Simulation summary

Q: What does DFT-r2SCAN give for the (102) surface plane of CaCu6Ge2 in P4/mmm?
A: The surface energy is 1.2 J/m2.

Q: What does DFT-r2SCAN give for the (001) surface plane of BaLu2O4 in Pnma?
A: The surface energy is 1.0 J/m2.

Q: What does r2SCAN+rVV10 give for the (103) surface plane of Cu2HgSiTe4 in I-42m?
A: The surface energy is 0.5 J/m2.

Q: What does DFT-r2SCAN give for the (110) surface plane of MgCdSi2P4 in I-4?
A: The surface energy is 0.9 J/m2.

Q: What does DFT-r2SCAN give for the (210) surface plane of CaMgF4 in P21/c?
A: The surface energy is 0.6 J/m2.

Task: estimate the r2SCAN+rVV10 result for the (10-11) surface of Na2CdS2 in P3m1 (remark: may be polar).
Answer: surface energy 0.4 J/m2

Q: What does r2SCAN+rVV10 give for the (010) surface of Li5AsS4Br2 in Amm2?
A: The surface energy is 0.3 J/m2.

Q: What does DFT-r2SCAN give for the (10-12) surface plane of Mg3Au2Zn in P-3m1?
A: The surface energy is 0.9 J/m2.

Task: estimate the DFT-r2SCAN result for the (010) surface plane of Sc4As3Se in Cmmm.
Answer: surface energy 0.7 J/m2

Task: estimate the DFT-r2SCAN result for the (105) surface plane of Y3As2Se in Immm.
Answer: surface energy 0.9 J/m2

Task: estimate the DFT-r2SCAN result for the (112) surface plane of Sc2Pt in Pnma.
Answer: surface energy 1.4 J/m2

Q: What does DFT-r2SCAN give for the (103) surface of Pt6Si5 in P21/m?
A: The surface energy is 1.6 J/m2.

Q: What does DFT-r2SCAN give for the (10-13) surface plane of La3As2Te in P-3m1?
A: The surface energy is 0.7 J/m2.

Task: estimate the r2SCAN+rVV10 result for the (111) surface plane of stannite Cu2BeSnS4 (remark: may be polar).
Answer: surface energy 0.7 J/m2

Q: What does r2SCAN+rVV10 give for the (10-10) surface of FeCo3Al2 in P-3m1?
A: The surface energy is 2.9 J/m2.

Q: What does DFT-r2SCAN give for the (110) surface plane of Sm4IrTl in F-43m?
A: The surface energy is 1.1 J/m2.

Task: estimate the DFT-r2SCAN result for the (211) surface plane of perovskite strontium metagermanate.
Answer: surface energy 1.0 J/m2

Q: What does DFT-r2SCAN give for the (15-2) surface plane of V5C2 in C2/m?
A: The surface energy is 3.1 J/m2.

Q: What does DFT-r2SCAN give for the (001) surface plane of La3Mg7Tl4 in C2/m?
A: The surface energy is 0.8 J/m2.

Q: What does DFT-r2SCAN give for the (01-1) surface of YZr5O12 in P1?
A: The surface energy is 1.3 J/m2.

Task: estimate the r2SCAN+D4 result for the (0001) surface plane of tsumoite (bismuth monotelluride).
Answer: surface energy 0.1 J/m2

Q: What does DFT-r2SCAN give for the (001) surface plane of Ag4SbSe5 in I4/m?
A: The surface energy is 0.3 J/m2.

Q: What does DFT-r2SCAN give for the (01-12) surface plane of Hf2Pt3Zn in P-3m1?
A: The surface energy is 1.6 J/m2.

Task: estimate the DFT-r2SCAN result for the (100) surface plane of Sc3AuO in I4/mcm.
Answer: surface energy 1.6 J/m2

Q: What does r2SCAN+rVV10 give for the (31-1) surface plane of Zn2Sn2Sb3As in C2?
A: The surface energy is 0.6 J/m2.

Task: estimate the r2SCAN+rVV10 result for the (001) surface of LaFeSi in P4/nmm.
Answer: surface energy 0.6 J/m2

Q: What does DFT-r2SCAN give for the (10-10) surface plane of Sr2Au6Ge3 in R-3c (remark: perhaps lowered by a distortion)?
A: The surface energy is 0.6 J/m2.

Q: What does r2SCAN+rVV10 give for the (201) surface plane of strontianite (strontium carbonate) in Pnma?
A: The surface energy is 0.7 J/m2.

Task: estimate the DFT-r2SCAN result for the (021) surface plane of LiEr4Ge4 in Pnma.
Answer: surface energy 1.3 J/m2

Q: What does DFT-r2SCAN give for the (100) surface plane of Sr3Y2Ge3O12 in Ia-3d?
A: The surface energy is 1.5 J/m2.

Q: What does r2SCAN+rVV10 give for the (001) surface plane of In3SnI5 in P212121?
A: The surface energy is 0.2 J/m2.

Task: estimate the DFT-r2SCAN result for the (201) surface of CuRuO4 in Cmmm.
Answer: surface energy 0.8 J/m2